First-principles data

[RPBE//rev-vdW-DF2] elementary step RuCl2(CO)3* + AlCl3* → RuCl(CO)3* + AlCl4* on Al-terminated RuAl(100) (remark: only an estimate, as no saddle converged): activation energy Ea (reference: reactants adsorbed separately) = 0.52 eV
[r²SCAN molecular dynamics] MgO [Fm-3m], lattice Mg atom given an initial recoil energy, PKA coordinated by 6 O, 184-atom supercell, 0 K, recoil about 3° off [110] and 43° from the direction to a bonded neighbor, impact parameter 0.1 Å with the Mg atom 3.0 Å ahead, single trajectory, PKA energy 35.7 eV: instantaneous KE of the primary recoil (t = 34.86 fs) = 0.21 eV, instantaneous KE of the primary recoil (t = 52.02 fs) = 0.11 eV
[RPBE//r²SCAN+rVV10] H-covered Si(001)-2×1 with unrebonded SB steps, reaction SiCl4(g) + H* → SiCl3* + HCl(g) (exchange with a surface group; the two bonds swap partners) at a surface Si atom at a step's edge, 4.73 nm² surface cell (remark: not checked against measurements): activation energy with respect to the adsorbed reactant = 3.23 eV, transition state energy with respect to the isolated reactants = 3.41 eV, reverse activation energy from the adsorbed products = 1.84 eV, energetic span of the reaction path, desorption included (largest rise from any state to a later one) = 3.41 eV
[harmonic transition-state theory on r²SCAN+rVV10//rev-vdW-DF2] reaction AlI* → Al* + I* on Al-terminated γ-TiAl(110) (remark: the same calculation in rev-vdW-DF2 missed its lab check on barriers; the energy of spin polarization is rev-vdW-DF2's; the slab's lower magnetic state isn't used): decadic logarithm of the forward rate coefficient in s⁻¹ at 200 °C = 2.6, decadic logarithm of the forward rate coefficient in s⁻¹ at 300 °C = 4.3, decadic logarithm of the forward rate coefficient in s⁻¹ at 400 °C = 5.6, log10 kb (s⁻¹ per site, unit coverages) at 300 °C = 11.8, log10 of the reaction probability per gas-surface collision at 300 °C = 0.0
[LAK on r²SCAN geometries] a-In–Ga–Zn–O with cation ratio In:Ga:Zn = 10:1:1, Ga atom (bonded to 5 O at 1.87 to 2.06 Å), pristine, quenched model 3 (remark: such values missed their lab check; a learned potential made the glass): ⁷¹Ga quadrupolar coupling constant C_Q = 8.9 MHz
[HSE06 on r²SCAN geometries] amorphous In-Zn oxide (In:Zn = 1:1), O atom (bonded to 3 In and 1 Zn; 3.78 Å from the defect) at an O vacancy holding one H (charge +1; as H on metal; the missing O was bonded to 1 In and 3 Zn; nearest metals Zn at 1.9 Å, In at 1.9 Å, Zn at 2.1 Å, Zn at 2.6 Å and Zn at 3.3 Å) (remark: such values missed their lab check; a learned potential made the glass): ¹⁷O QCC (C_Q) = 2.97 MHz
[r²SCAN+rVV10] otherwise clean AlN(10-10) surface, reaction NH2* → NH* + H* (decomposition of an adsorbed fragment; the group's H moves to a surface N atom that is three or more bonds from its site, and its N atom bonds to a surface Al atom that is two bonds from its site) at two bonded surface atoms (Al-NH2 and N-H), 1.23 nm² surface cell (remark: this method missed its lab check on barriers): barrier height with respect to an intermediate = 1.55 eV, reverse activation energy = 0.84 eV
[LDA on r²SCAN+rVV10 geometries] a shorted capacitor of wurtzite AlN (0001) between V(110) electrodes, 8 cation planes thick, bcc V strained to fit the film, abrupt single-domain model (remark: the same calculation in r2SCAN+rVV10 missed its lab check; includes any change in the interface's bonding): change in electron Schottky barrier height on polarization reversal (P away from minus toward the electrode) = -0.94 eV
[r²SCAN-D4//ωB97X-D3(BJ)] the gas-phase dissociative ionization e⁻ + Pt(MeCp)Me3 → PtMe3⁺ + MeCp + 2 e⁻ (remark: not checked against measurements): thermochemical threshold at 0 K = 9.49 eV
[transition-state theory on HSE06-D3(BJ)//r²SCAN+rVV10] a-SiO2 with an OH site density of 4.1 sites/nm², reaction [C4H9O3P]H* + HfCl4 → [C4H9O3P]HfCl3* + HCl at a full inhibitor layer of butylphosphonic acid (bound by BuPO3H2 + OH* → PC4H10O3* + H2O; 3.4 per nm²), surface cell area 1.45 nm², p = 10 Pa (remark: not checked against measurements; an unconfirmed saddle; one patch of a glass that a learned potential made; the slab has a lower form; with estimated vibrations): Arrhenius activation energy of the reaction from the adsorbed state at 250 °C = 0.93 eV, log10 of the rate constant from the adsorbed state in s⁻¹ at 250 °C = 4.1, log10 of the reaction probability at 250 °C = 0.0
[DFT (LDA)] wurtzite AlN co-doped with Mg (12.5% of cation sites) and Sn (12.5% of cation sites), stress-free, Al36Mg6Sn6N48 SQS supercell, one configuration, monodomain (remark: not checked against measurements): stiffness matrix element C11 = 339 GPa, stiffness matrix element C12 = 132 GPa, stiffness matrix element C13 = 107 GPa, stiffness matrix element C33 = 309 GPa, stiffness matrix element C44 = 97 GPa
[harmonic transition-state theory on optB88-vdW//rev-vdW-DF2] reaction chain-C6* → 2 CCC* on Si-terminated tetragonal MoSi2(112), chain-C6: a chain of bare carbon atoms (remark: the same calculation in rev-vdW-DF2 missed its lab check on barriers; the surface itself rearranges): log10 kb (s⁻¹ per site, unit coverages) at 300 °C = -6.3
[a mean-field microkinetic model on r²SCAN+rVV10//rev-vdW-DF2 (worse than guessing on published processes)] CoSi2 film grown by thermal ALD from sequential Co(CH2CHCH2)(CO)3 and SiH3N(CH3)2 exposures, in that order, on Si-terminated CoSi2(111), doses: 10 Pa for 2 s then 100 Pa for 10 s, with 5 s purges (remark: this model missed its lab check; growth from the precursor alone may be false; the model has no sink for the precursor's carbon, so any that stays limits growth; no growth of CoSi2, with solid C favoured; that may be false, as this functional puts deposition too far uphill; a gap in growth may be false, as a full layer can jam in the model): net Co GPC at 300 °C = 0.12 atoms/nm², net Si GPC at 300 °C = 0.23 atoms/nm²
[PBE0-D3(BJ)//ωB97X-D3(BJ)] the gas-phase ligand exchange MoOCl4 + SiH(CH3)3 → MoH(O)Cl3 + SiCl(CH3)3 (remark: not checked against measurements): ΔH_rxn at 298 K = -61.5 kJ/mol
[transition-state theory on rev-vdW-DF2//r²SCAN+rVV10] pristine Mo(110), reaction SiMe3(NMe2) → SiC4H12N* + CH3* (SiMe3(NMe2) = (dimethylamino)trimethylsilane), surface cell area 1.12 nm², p = 10 Pa (remark: this method missed its lab check on sticking probabilities; the product can fall back, so it assumes a further step that takes 1 s; with estimated vibrations): log10(net TOF / s⁻¹) at 150 °C, without competing reactions = 3.9, log10(net TOF / s⁻¹) at 250 °C, without competing reactions = 2.6, log10(net TOF / s⁻¹) at 350 °C, without competing reactions = 0.7, log10(net TOF / s⁻¹) at 450 °C, without competing reactions = -1.6
[DD-PBE0] O vacancy filled by one H in amorphous In-Ga-Zn oxide, In:Ga:Zn atomic ratio 5:1:6, site-averaged (remark: a learned potential made the glass; not checked against measurements; leaves out sites that trap nothing, so probably too deep for the whole film; some of its traps are shallow in r2SCAN, and may ionise in a larger cell): (+/−) defect level below the bottom of the conduction band = -0.71 eV, EC − ε(+1/-1) after any downhill hop in each charge state = -0.86 eV